At the PBEsol on HSE06 geometries level, the hydrogen-carbon pair (H_{i}–C_{Si}) in diamond cubic Si (charge 0, spin 1/2, about C3v symmetry, nucleus: Si with 1 H at 2.14 Å and 3 Si at 2.31 Å, with the most spin) shows an integrated spin magnetization in the atom's Voronoi volume of 0.334 electrons.
At the HSE06 level, B on C's site next to interstitial F in 4H-SiC (P63mc) (4H polytype, charge +1, spin 1/2, on the quasi-cubic site of C, about Cs symmetry, nucleus: Si with 3 C at 1.87 to 1.90 Å and 1 B at 1.92 Å, 1.92 Å from the atom with the most spin, mean of 2 alike) shows an integrated spin magnetization in the atom's Voronoi volume of 0.017 electrons, a l = 0 projected spin population in the atom's PAW sphere of -0.002 electrons, a PAW-sphere p spin population of the atom of 0.004 electrons and a Nd↑ − Nd↓ in the atom's PAW sphere of 0.007 electrons.